At the r²SCAN+rVV10 shifted to the HSE06 gap level, orthorhombic Rb2AgSb (Cmcm, #63) shows a refractive index na at 589 nm of 2.77, a refractive index at 589 nm for light polarized along b of 3.54 and a refractive index at 589 nm for light polarized along c of 3.36. At the r²SCAN+U shifted to the HSE06 gap level, rhombohedral ZnCr2TiO6 (R3, #146) shows an index of refraction at 589 nm for light polarized perpendicular to the c-axis of 2.31 and a refractive index at 589 nm for light polarized along c of 2.25.